Formula  Space group  Case  Theory  Remark  Result
the reaction H2O2* → OOH* + H* on Rh(111) precovered with 1.9 (MeCp) per nm²  -  1.57 nm² cell  RPBE//rev-vdW-DF2  the clean surface's value is doubtful; the clean surface's cell may differ in width  energy of the transition state less that on the clean surface, both relative to the gas -0.04 eV
amorphous In-Ga oxide (In:Ga = 1:5)  -  Ga atom (bonded to 5 O; 2.81 Å from the defect) at an O vacancy holding one H (charge -1; as H on metal; the missing O was bonded to 4 Ga; nearest metals Ga at 1.4 Å, Ga at 1.8 Å, Ga at 2.3 Å, Ga at 2.5 Å and Ga at 3.3 Å)  LAK on r2SCAN geometries  such values missed their lab check; a learned potential made the glass; it may ionize in a larger cell; metals trap two of the electrons, and in HSE06 such forms are almost never as stable as charge +1; the sign means little, as η is near 1  quadrupole coupling C_Q of ⁷¹Ga -28.1 MHz
In-Ga-Zn oxide (amorphous, 1:4:1 metal atomic ratio)  -  O atom (neighbours Ga at 1.80 Å (which has 4 O), Zn at 1.94 Å (4 O), In at 2.09 Å (5 O)), pristine structure from quench run 5, 1 eV line broadening, absolute energy scale set by the measured peak of ZnO  r2SCAN with half a core hole  such values missed their lab check; a learned potential made the glass  onset of the O K-edge absorption (where the cross-section reaches 0.25 Mb) 532.09 eV; centroid of the O K-edge absorption (over 528 to 548 eV) 538.91 eV; peak energy of the O K-edge absorption (1st of 2 peaks) 535.4 eV; peak energy of the O K-edge absorption (2nd of 2 peaks) 537.9 eV
HfS2 (P-3m1) with P on 2.08% of the S sites (6.2×10²⁰ cm⁻³)  -  bulk layered structure, periodically repeated neutral impurities, r2SCAN+rVV10 lattice of the pure host, spin-orbit coupling not included  HSE06 on r2SCAN+rVV10 geometries  not checked against measurements; one dopant per cell can't show mixed charge states  number of free carriers per dopant in the host's bands 0.00
hafnium orthosilicate  I41/amd  defect pair of a substitutional Ti impurity at the Hf site and H at an interstitial site, charge 0, spin 1/2, about C1 symmetry, nucleus: H with 1 O at 0.98 Å, part of the defect, 2.42 Å from the atom with the most spin  HSE  -  isotropic ¹H hyperfine coupling a 1.93 MHz; axial ¹H hyperfine coupling b (A∥ = a + 2b) 5.99 MHz; net spin on the atom (in its Voronoi cell) 0.009 electrons
alpha-aluminum oxide  R-3c  substitutional Pb impurity at the Al site, energetically preferred configuration in each charge state  r²SCAN  not checked against measurements  relaxation volume (charge 0) 15.7 Å³
monoclinic hafnia  P21/c  defect pair of a substitutional Ba impurity at the Hf site and a substitutional N impurity at the O site, charge +2, spin 1/2, on the O site with 3 Hf at a mean 2.08 Å, about C1 symmetry, nucleus: O with 1 N at 1.34 Å, 2 Hf at 2.11 to 2.53 Å and 1 Ba at 2.46 Å, 1.34 Å from the atom with the most spin  PBEsol on HSE06 geometries  -  isotropic ¹⁷O hyperfine coupling a -5.40 MHz; axial ¹⁷O hyperfine coupling b (A∥ = a + 2b) -25.7 MHz; quadrupole coupling eQVzz/h of ¹⁷O -11.7 MHz; net spin on the atom (in its Voronoi cell) 0.147 electrons
initially bare α-quartz SiO2(0001), closed by siloxane bridges, then modified (added HF: 4.9 per nm²)  -  recoil ejection of Si(OH)2 from the surface, kick along the outward normal to the group Si(OH)2 as a whole, which has 2 Si-O bonds to the surface and whose Si lies 1.32 Å below the highest atom, 1.44 nm² cell at 0 K, one trajectory after a recoil of 19.47 eV, the departing fragment being the kicked atoms with any ligands that hung on them, less any that have broken away  r2SCAN molecular dynamics  -  force pulling the departing fragment back (at 110.17 fs) 0.68 eV/Å; force pulling the departing fragment back (at 140.72 fs) 2.29 eV/Å; force pulling the departing fragment back (at 176.39 fs) -3.84 eV/Å
4H-SiC  P63mc  Al on Si's site next to Be on Si's site, 4H polytype, charge -1, spin 1, on the hexagonal site of Si and the hexagonal site of Si, about C1 symmetry, nucleus: C with 2 Si at 1.84 to 1.85 Å, 1 Be at 1.85 Å and 1 Al at 2.00 Å, 3.2 Å from the atom with the most spin  HSE  the ground state is unsure  principal ¹³C hyperfine value (smallest in size) 1.33 MHz; principal ¹³C hyperfine value (middle in size) 8.12 MHz; principal ¹³C hyperfine value (largest in size) 59.1 MHz; core-polarization part of the isotropic ¹³C hyperfine coupling -24.5 MHz
β-Si3N4(0001) with 6.0 NH2 and 6.0 NH per nm²  -  O atom (in C5H4F3O2, which has no bond to the surface; bonded to C; accepting 2 H bonds from N; one of 2 alike) of reacted trifluoroacetylacetone (enol) (split into C5H4F3O2 (with no bond to the surface) and H (on N)), coverage 0.67 per nm²  HSE06 ΔSCF on r2SCAN+rVV10 geometries  its lab check passed, but had no case like this; other products may be lower  core-level O 1s binding energy (from the vacuum level of the adsorbate-free surface, calibrated to one measured line) 534.90 eV
bare m-ZrO2(-111) surface  -  surface Zr atom (bonded to 6 O and H; 0.9 Å below the adsorbate-free surface's top heavy atom) beside intact adsorbed SiH2Cl2, adsorbed at a surface density of 0.75 × 10¹⁴ per cm²  PBEsol ΔSCF on r2SCAN+rVV10 geometries  its lab check passed, but had no case like this; its calibration, in a metal, may not carry over; at best metastable, as a reacted form is lower; less sure for a transition metal in a compound  core-level Zr 3d5/2 binding energy (from the vacuum level of the adsorbate-free surface, calibrated to one measured line) 186.35 eV
amorphous In-Ga mixed oxide with a molar In-to-Ga ratio of 1:1  -  36 In atoms, pristine, quenched model 8  r²SCAN  such values missed their lab check, which had only other elements; a learned potential made the glass  mean size of the quadrupole coupling C_Q of ¹¹⁵In (over all) 228 MHz; mean size of the quadrupole coupling C_Q of ¹¹⁵In (over the 17 bonded to 5 O) 239 MHz; mean size of the quadrupole coupling C_Q of ¹¹⁵In (over the 18 bonded to 6 O) 222 MHz
indium vacancy near the Al2O3/In0.5Ga0.5As(110) interface  -  interface 2 (lower In0.5Ga0.5As (110) vs Al2O3), 7.0 Å into In0.5Ga0.5As, site with 4 As bonds  HSE  one site in one model; this method missed its lab check  isotropic As-75 hyperfine coupling of the atom with the most spin (charge state 0) 319.6 MHz
CH3C* dissociation into CH3* and C* on the Si/Ti-terminated Ti5Si3(0001) surface  -  -  harmonic transition-state theory on optB88-vdW//rev-vdW-DF2  the same calculation in rev-vdW-DF2 missed its lab check on barriers; the program warned about an electronic state; an adsorbed atom has sunk below the surface; the barrier may be far too high, as the top wasn't joined to the reactant; no saddle, as the path falls straight to the products  log10 of the backward rate constant in s⁻¹ (300 °C, per site at unit coverages) -21.0
Co(CO)4 on Si-terminated CoSi2(111) with 2.7 preadsorbed N(CH3)2 per nm²  -  1.12 nm² surface supercell  rev-vdW-DF2  -  net Bader charge on the adsorbate -1.48 e; work function change on adsorption 0.78 eV; highest harmonic wavenumber of the adsorbate 1991 cm-1
tantalum mononitride  P-6m2  cleavage fracture on a (10-10) plane decorated with Mo_Ta substitutional defects, WC-type, Mo at 2.95 atoms/nm² (1 per 4 primitive cells of the plane), neutral cell, cleavage between planes 1.70 Å apart, N outermost on one fracture face and Ta on the other  RPBE on rescaled r2SCAN geometries  not checked against measurements; may be of another magnetic state; the clean faces are a reconstruction, which may need heat to form  change in the relaxed work of separation per Mo atom (its segregation energy from the crystal to the new surface, negative if it embrittles) 0.00 eV; relative change in the relaxed work of separation (from the pure crystal's) 0.0 %; relaxed work of separation (both faces together) 2.91 J/m²
the aqueous cleavage of the Ti-O bond of TiF3-OTi(OH)3 (a cluster model of TiO2) by water  -  3 further explicit waters, in pure water, hydrolysis  ωB97M-V/C-PCM//B3LYP-D4  this method missed its lab check; the change with temperature is unreliable; the metal has fewer neighbors than in many solids, so may react far more easily than its film; the metal may hold too few waters; ωB97M-V's barriers on metals are below measured ones; forms with a further bridge, which can be much lower, were left out  log10 of the Eyring rate per bond in s⁻¹ (80 °C, in pure water) 4.9; log10 of the Eyring rate per bond in s⁻¹ (160 °C, in pure water) 6.3
fluorinated wurtzite ZnO(10-10), with 11.9 F per nm²  -  N atom (bonded to 2 C and Si) of intact adsorbed SiMe2(NMe2)2, coverage 0.75 per nm²  HSE06 ΔSCF on r2SCAN+rVV10 geometries  not checked against measurements; the surface is metastable, as it has a lower form; a bond of the surface opens  core-level N 1s binding-energy shift (relative to N bonded to 2 C and Si in gaseous SiMe2(NMe2)2) 1.64 eV
amorphous In-Ga mixed oxide with a molar In-to-Ga ratio of 1:2  -  O atom (bonded to 1 In and 2 Ga; 3.25 Å from the defect) at interstitial H (charge -1; as a hydroxyl; nearest metals Ga at 2.5 Å, In at 2.6 Å, Ga at 2.8 Å, In at 2.9 Å and Ga at 2.9 Å)  LAK on r2SCAN geometries  such values missed their lab check; a learned potential made the glass; metals trap two of the electrons, and in HSE06 such forms are almost never as stable as charge +1; includes a lasting rearrangement of the glass  quadrupole coupling C_Q of ¹⁷O 2.93 MHz
H/Si(110) (H-capped everywhere but the reacting site)  -  band of the bend of SiH bonded to three Si (2 modes per cell) beside the reacting site before the step SnH4(g) → SnH3* + H* (at two bonded surface atoms (bare Si and bare Si)), 1.3 nm² supercell  r2SCAN+rVV10  not checked against measurements  infrared intensity (per cell, field normal to the surface) 1.2 km/mol
bare Mo(110)  -  band of the up-and-down vibration of H bonded to three Mo (mixed with the in-plane vibration of H bonded to three Mo; one mode per cell) at the reacting site after the step Me* → CH2* + H* (earlier: Me is adsorbed alone), 1.1 nm² cell  r2SCAN+rVV10  such values missed their lab check in r2SCAN+rVV10; the product may have lower forms  harmonic wavenumber 1225 cm-1; harmonic wavenumber with D in place of H 867 cm-1
amorphous In-Ga mixed oxide with a molar In-to-Ga ratio of 3:1  -  Ga atom (bonded to 6 O at 1.90 to 2.16 Å), pristine, quenched model 6  r²SCAN  such values missed their lab check; a learned potential made the glass  quadrupole coupling C_Q of ⁷¹Ga 12.7 MHz; field-gradient asymmetry η 0.70
one argon atom introduced into the amorphous TiSi structure  -  one model cell, minimum-energy site, neighbouring Ti atoms at 2.63, 3.04, 3.14, 3.18 and 3.26 Å, no ZPE  PBEsol on rescaled r2SCAN geometries  not checked against measurements; a most stable site has a host atom moved to another place, and a lower one may have been missed; a learned potential made the glass  solution energy at the most stable site (per atom, from Ar gas) 4.41 eV
Mo3Al  Pm-3n  substitutional Ag impurity at the Al site, chemical potentials bounded by the elemental phases or spontaneous vacancy formation, competing compounds not considered  r²SCAN  not checked against measurements  solution energy (Mo-rich, Ag from bulk Ag) 1.60 eV; solution energy (Al-rich, Ag from bulk Ag) 2.63 eV